1. 4H-SiC in #186, complex formed by sulfur substituting for carbon and titanium substituting for silicon, 4H, charge 0, spin 1, on quasi-cubic C and Si sites, C3v symmetry: PBEsol on HSE06 geometries net spin on all the C atoms 0.37 electrons, net spin on all the S atoms 0.12 electrons, net spin on all the Si atoms 0.50 electrons, net spin on all the Ti atoms 1.00 electrons
2. monoclinic ZrO2 in #14, complex formed by carbon substituting for oxygen and scandium substituting for zirconium, charge state 0, total spin 1/2, O site with CN = 3 (avg. O–Zr 2.09 Å), point group ≈ C1: PBEsol on HSE06 geometries (remark: this charge is never the stable one) net spin on all the C atoms 0.57 electrons, net spin on all the O atoms 0.26 electrons, net spin on all the Sc atoms 0.04 electrons, net spin on all the Zr atoms 0.13 electrons